Calculations on Fe in solid solution in ditungsten carbide (P-31m) (chemical potentials bounded by the elemental phases or spontaneous vacancy formation, competing compounds not considered) with r²SCAN (remark: not checked against measurements) yield an equilibrium interstitial diffusion activation energy Q in the W-rich limit, measured from its lowest-energy site of 4.61 eV and an equilibrium interstitial diffusion activation energy Q in the C-rich limit, measured from its lowest-energy site of 4.65 eV. Calculations on a surface Al atom (bonded to 6 O; 0.7 Å below the adsorbate-free surface's top heavy atom) beside reacted SF4 (split into F3S (on O) and F (on Al)) on clean α-Al₂O₃(0001) surface (areal coverage of 0.73 per square nanometer) with HSE06 ΔSCF on r²SCAN+rVV10 geometries (remark: its lab check passed, but had no case like this; its calibration, in a metal, may not carry over; other products may be lower) yield an Al 2p3/2 BE (vs. E_vac of the adsorbate-free surface, one-point calibration to experiment) of 78.44 eV. Calculations on the ligand transfer F* + HBr → Br* + HF, which hands Br to a top Sn atom (originally bonded to 5 O and 1 F) on fluorinated rutile SnO2(110), with 9.3 F per nm² (1.29 nm² cell) with transition-state theory on r²SCAN+rVV10 (remark: this method missed its lab check on barriers; sensitive to the slab's thickness) yield a base-10 logarithm of the forward rate per unoccupied site in s⁻¹, from the gas at 1 Torr, 150 °C of -3.9, a base-10 logarithm of the forward rate per unoccupied site in s⁻¹, from the gas at 1 Torr, 250 °C of -2.8, a base-10 logarithm of the forward rate per unoccupied site in s⁻¹, from the gas at 1 Torr, 350 °C of -2.0, a log10 of the rate constant (s⁻¹) from the adsorbed state at 150 °C of 1.8, a log10 of the rate constant (s⁻¹) from the adsorbed state at 250 °C of 3.6 and a log10 of the rate constant (s⁻¹) from the adsorbed state at 350 °C of 4.8. With rev-vdW-DF2, we obtain for one Ge atom filling a single Co vacancy 3.8 Å beneath the Co/Si-terminated (110) facet of CoSi₂ (remark: this method missed its lab check on pure metals) a substitution energy of Ge for Co relative to solid Ge and ferromagnetic bulk Co of 2.47 eV. With HSE06 on r²SCAN geometries, we obtain for a single Co interstitial in low-density amorphous SiO₂ (charge state +2, EF at midgap, averaged over the lowest-energy site of each cell) (remark: not checked against measurements; the glass is a bond-switching model) an incorporation energy relative to an isolated Co atom of -0.65 eV. Calculations on Ta on Al's site in zinc-blende AlAs (F-43m) (charge +2) with r²SCAN + T-matrix (remark: not checked against measurements; the defect's scattering is probably a little low; a charged defect's resonance can depend on the cell's size) yield a lowest phonon resonance frequency (sharp or broad resonance) in the scattering phase shifts of 2.1 THz. Calculations on an O atom (bonded to H and C; donating an H bond to F) of intact adsorbed acetic acid on fluorine-passivated anatase TiO₂(101), 5.2 terminal + 5.2 bridging F per nm² (areal coverage of 0.86 per square nanometer) with r²SCAN on r²SCAN+rVV10 geometries yield a Bader effective charge of oxygen in the ground state of -1.21 e, a net Bader charge of the core-ionized oxygen atom, core-hole charge included of -0.71 e and a Bader electron gain ΔN of the adsorbate in response to core ionization (overestimates the transferred charge) of 0.16. Calculations on a C atom (in C12H14O3Y; bonded to 3 H and C; one of 2 alike) of the adsorbed product of the step O-Y(MeCp)2* + O3 → O-Y(MeCp)(MeCpO3)* (earlier: Y(MeCp)3 binds at O-H and loses MeCp as MeCpH) on α-cristobalite SiO₂(101) slab with single (Q3) silanols at a coverage of 4.9 nm⁻² (areal coverage of 0.61 per square nanometer) with r²SCAN ΔSCF on r²SCAN+rVV10 geometries (remark: its lab check passed, but had no case like this; the product may have lower forms) yield a C 1s BE (vs. E_vac of the adsorbate-free surface, one-point calibration to experiment) of 290.10 eV. With r²SCAN ΔSCF on r²SCAN+rVV10 geometries, we obtain for a surface F atom (bonded to Hf; 0.4 Å below the adsorbate-free surface's top heavy atom) beside intact adsorbed N2H4 on fluorinated monoclinic HfO2(-111), with 18.3 F per nm² (coverage 0.76 per nm²) (remark: its lab check passed, but had no case like this; the surface is metastable, as it has a lower form; a bond of the surface opens) a F 1s BE (vs. E_vac of the adsorbate-free surface, one-point calibration to experiment) of 691.17 eV. Calculations on the gas-phase dissociative ionization e⁻ + ZrCp(NMe2)3 → ZrCp(NMe2)2 + NMe2⁺ (rearranged) + 2 e⁻ with B2GP-PLYP-D3(BJ)//ωB97X-D3(BJ) (remark: not checked against measurements) yield a thermochemical threshold Eth(0 K) of 9.41 eV. Calculations on the aluminum–carbon complex (AlGe–CGe) in germanium (exp. lattice, q = -1, C3v) with RPBE yield a defect bond length d_Al-C from a single-k-point calculation in the 64-site supercell of 2.050 Å. Calculations on the reaction Si-O + H2S → Si-SH + H-O of one molecule with one Si-O bond in porous organosilica glass (SiCOH) with Me/Si = 2/3 (simulation cell: Si₂₇C₁₈O₄₅H₅₄) (in the activated complex for reaction at Si in 4-fold O coordination, cleaving a typical 1.61 Å bond to O that links 2 Si at an angle of 149°) with r²SCAN+rVV10 (remark: the glass is a bond-switching model) yield a leaving-group distance d(Si–O_lg) at the attacked Si of 1.87 Å, a Si(attacked)–S(molecule) distance of 2.57 Å, a distance between the S of the molecule and the transferred H of 1.72 Å and a distance between the leaving-group oxygen and the transferring hydrogen of 1.10 Å. Calculations on gaseous RuCl(CO)3 (name: tricarbonylchlororuthenium) with binary-encounter-Bethe (BEB) theory on G0W0 levels//ωB97X-D3(BJ) (remark: not checked against measurements) yield a maximum total electron-impact ionization cross section of 18.2 Å² and an electron ionization (EI) cross-section peak energy of 82 eV. With r²SCAN+rVV10//rev-vdW-DF2, we obtain for CH₃CH₂I(ads) → C₂H₅(ads) + I(ads) on Mo(110) at a CH₂CHCH₂ precoverage of 2.7 nm⁻² (slab area 1.12 × 10⁻¹⁴ cm² per cell) (remark: not checked against measurements) a ΔE of reaction with adsorbates at infinite separation of -2.25 eV. Calculations on HCOOH(ads) → HCOO(ads) + H(ads) on Ir(211) at a CO precoverage of 9.1 nm⁻² (slab area 1.09 × 10⁻¹⁴ cm² per cell) with optB88-vdW//rev-vdW-DF2 (remark: the same calculation in rev-vdW-DF2 missed its lab check on clean surfaces' barriers) yield an activation energy (Ea) relative to the adsorbed reactant state of 0.51 eV, a reverse barrier height, Eb,rev, from products at infinite separation on the surface of 1.00 eV and a ΔEa,app (covered − clean), with gas-phase reference states of 0.71 eV. Calculations on the aqueous reaction HfF₃-NH₂ + F⁻ (Hf–N cleavage, cluster model of an oxidized Hf nitride surface) (extra explicit waters: 3, etchant: 1 M, path: new group binds to the metal first) with PBE0-D3(BJ)/SMD//B3LYP-D4 (remark: this method missed its lab check; includes the metal's uptake of water; the metal may hold too few waters) yield a G(reactant complex) − G(separated reactants) at 25 °C of -135.8 kJ/mol, a Gibbs free energy of the first transition state (Hf-F bond formation) relative to the separated reactants at 25 °C of -97.3 kJ/mol, a ΔG of the intermediate vs. separated reactants (bond intact, new ligand other than H2O on the metal, 25 °C) of -169.5 kJ/mol, a G_rel(TS2) at 25 °C (Hf–N bond rupture, isolated reactants = 0) of -113.5 kJ/mol and a ΔG(separated reactants → product complex) at 25 °C of -165.7 kJ/mol. With r²SCAN+rVV10, we obtain for the etch step (*Si)(*SiH)2Si(OCH3) + HF(g) → (*Si)(*SiH)SiF(OCH3) + *SiH2 (HF breaking the Si-Si chain bond) on H-Si(110) surface with each top Si atom singly terminated (simulation box with 1.25 nm² in-plane area) a Si-F distance at the transition state (a bond that the reaction forms) of 1.99 Å, a Si-H distance at the transition state (a bond that the reaction forms) of 1.71 Å, a scissile F–H bond length in the transition structure of 1.28 Å, a TS bond distance of the Si–Si bond cleaved in the reaction of 2.68 Å and a lower bound for the imaginary wavenumber at the transition state of 888 1/cm. Calculations on an O atom (bonded to 2 Ga and 1 Zn at 1.84 to 1.98 Å) in amorphous ternary oxide containing gallium and zinc in a mole ratio of 1 to 1 (sample 8, generated by quenching, no defect introduced) with LAK on r²SCAN geometries (remark: such values missed their lab check; a learned potential made the glass) yield a ¹⁷O quadrupole coupling constant (C_Q) of 5.41 MHz. With HSE06//r²SCAN+rVV10, we obtain for initially bare InP(110), after adsorbing 1.4 Cl per nm² (1.47 nm² cell) (remark: a rebuilt layer, which a real surface needn't reach; r2SCAN+rVV10 missed its lab check on level shifts) a vacuum potential energy step change from the unmodified surface, relative to the deep-slab potential of 0.60 eV. Calculations on Pt-doped Σ7 (21-30)[0001] symmetric tilt grain boundary of hcp Ru (1 solute atom per 0.61 nm²) with r²SCAN (remark: only its sign was checked against measurements; the host has moments that may be an artifact) yield a free-surface minus interface segregation energy per solute atom (Rice-Wang, negative = embrittling), with the solute at its as-cleaved surface site of -0.19 eV and a W_sep(segregated) − W_sep(clean), as-cleaved solute position of -0.05 J/m2. With HSE06 (partly with r²SCAN force constants) + T-matrix and Boltzmann transport, we obtain for Re on Mg's site in MgO (Fm-3m) (charge +2, 3 unpaired electrons, no free-carrier scattering) (remark: the same calculation in r2SCAN missed its lab check on dopants that give free carriers; the defect's scattering is probably a little low; leaves out scattering by the defect's spin or reorientation) a lattice thermal conductivity at 300 K for a defect concentration of 1 × 10¹⁷ cm⁻³ of 54.8 W m-1 K-1, a κL at 300 K with 1 × 10¹⁸ defects/cm³ of 54.4 W m-1 K-1, a lattice heat conductivity for 1 × 10¹⁹ defects per cubic centimeter at 300 K of 51.2 W m-1 K-1, a lattice thermal conductivity at 300 K for a defect concentration of 1 × 10²⁰ cm⁻³ of 36.2 W m-1 K-1 and a lattice part of the thermal conductivity at 300 K with 1 × 10²¹ defects per cm³ of 13.4 W m-1 K-1. Calculations on the reaction Rh(acac)(cod)* → Rh(acac)* + cod* on Rh(111) precovered with 23.5 B per nm² (1.57 nm² cell, acac: acetylacetonate, cod: 1,5-cyclooctadiene) with r²SCAN+rVV10//rev-vdW-DF2 (remark: the same calculation in rev-vdW-DF2 missed its lab check on clean surfaces' barriers; the surface itself rearranges; an adsorbed state may be short-lived; the layer has a lower arrangement that the search missed; the barrier may be far too high, as the path may not begin at the reactant's lowest pose; the layer rearranges into a higher form than its reference, and a lower one may exist; the search may have missed a lower arrangement of the layer; the path may rise further; only an estimate, as no saddle converged; the slab's lower magnetic state isn't used) yield an activation energy (Ea) relative to the adsorbed reactant state of 0.69 eV. Calculations on an F atom (bonded to 3 In of the surface) of reacted WF6 (split into F5W (on In and O) and F (on In)) on (111)-oriented bixbyite In₂O₃ with a bare surface (areal coverage of 0.56 per square nanometer) with r²SCAN on r²SCAN+rVV10 geometries (remark: other products may be lower) yield a Bader effective charge of fluorine in the ground state of -0.78 e, a net Bader charge of the core-ionized fluorine atom, core-hole charge included of -0.04 e and a Bader electron gain ΔN of the adsorbate in response to core ionization (overestimates the transferred charge) of 0.24. Calculations on zirconium-site palladium (PdZr) in ordered Hf₀.₅Zr₀.₅O₂ (P2₁) (chemically ordered alloy) with DD-RSH-CAM yield a photoluminescence linewidth at 300 K for recombination of a conduction-band electron with the defect in charge state -1 of 0.82 eV. Calculations on gaseous Co(CO)2(NO)(N2) (name: dicarbonyl(dinitrogen)(nitrosyl)cobalt) with binary-encounter-Bethe (BEB) theory on G0W0 levels//ωB97X-D3(BJ) (remark: not checked against measurements; spin-contaminated) yield a total electron impact ionisation cross-section at 70 eV of 15.4 Å², a total electron impact ionisation cross-section at 100 eV of 16.1 Å², a total electron impact ionisation cross-section at 200 eV of 14.3 Å², a total electron impact ionisation cross-section at 500 eV of 9.32 Å² and a total electron impact ionisation cross-section at 1000 eV of 5.92 Å². Calculations on sulfur-site chlorine (ClS) in ordered GeSe₀.₇₅S₀.₂₅ (P-1) (chemically ordered alloy, elemental reservoirs (Δμi = 0 for all species)) with HSE (remark: not checked against measurements) yield a formation energy with the Fermi level at midgap of 0.12 eV. Calculations on Pd in place of one Ta atom 1.3 Å below the Al-terminated Al3Ta(110) surface with BEEF-vdW on rescaled rev-vdW-DF2 geometries (remark: the same calculation in rev-vdW-DF2 missed its lab check on pure metals) yield a substitution energy E_sub (Pd on the Ta site, elemental solid reference states) of 0.13 eV and a segregation energy relative to the equivalent site 4.0 Å below the surface (negative if this site is favored) of 0.07 eV. Calculations on perovskite CaTiO3 with 1 Sr for Ca and 1 Hf for Ti in 8 formula units (one quasi-random cell, stress-free, space group P1) with HSE06 on r²SCAN+rVV10 geometries (remark: not checked against measurements) yield a calculated E_gap of 4.0 eV. With r²SCAN, we obtain for scandium diffusion by exchange with a vacancy in nickel disilicide (Fm-3m) (from substitutional Sc on the Ni sublattice plus an Ni vacancy, the most stable pair having Sc on an Si site) (remark: not checked against measurements; an upper bound; activation energies built on it missed their lab check) an activation energy for migration in three dimensions of 3.74 eV and a peak energy of the highest impurity–vacancy exchange step, measured from the most strongly bound impurity–vacancy pair of 1.67 eV. Calculations on an O atom (bonded to 1 Ga and 2 Zn; 2.37 Å from the defect) at interstitial H (charge +1; as a hydroxyl; nearest metals Zn at 2.3 Å, Ga at 2.4 Å, Zn at 2.5 Å, Ga at 2.6 Å and Zn at 3.1 Å) in a-In–Ga–Zn–O with cation ratio In:Ga:Zn = 1:1:4 with LAK on r²SCAN geometries (remark: such values missed their lab check; a learned potential made the glass; includes a lasting rearrangement of the glass; the sign means little, as η is near 1) yield a ¹⁷O quadrupole coupling constant (C_Q) of -3.95 MHz. With LAK with a full core hole on r²SCAN geometries, we obtain for an O atom (neighbours Ga at 1.80 Å (which has 4 O), Ga at 1.81 Å (4 O); 1.99 Å from the defect) at an O vacancy (charge 0; the missing O was bonded to 2 In and 1 Ga; nearest metals In at 1.7 Å, In at 1.7 Å, Ga at 2.6 Å, Ga at 3.1 Å and Ga at 3.3 Å) in amorphous ternary oxide containing indium and gallium in a mole ratio of 2 to 1 (1 eV broadening, energies calibrated against the measured ZnO peak) (remark: not checked against measurements; a learned potential made the glass; it may ionize in a larger cell) a cross section at the 1st of 2 maxima in the O K-edge NEXAFS spectrum of 1.02 Mb and an O K-edge absorption cross section at the 2nd of 2 peaks of 0.46 Mb. Calculations on TiO₂:Ce (rutile, 1 Ce_Ti in 16 f.u.) (stress-free, space group Cm, the ideal rutile cell's axes a ≤ b, single domain at 0 K and fixed strain) with r²SCAN+rVV10 with PBEsol's Born charges and ε∞ (remark: this method missed its lab check; the rutile cell can't hold a distortion that may lower it; functionals disagree over twofold along one direction; functionals disagree on how polar it is; the cell is polar, so this may be a frozen ferroelectric's response; undoped rutile TiO2 comes out much too soft) yield a Tr(ε_static)/3 of 650, a static dielectric tensor component εaa of 238, a static dielectric constant along b of 241 and a c-axis static dielectric constant of 1470.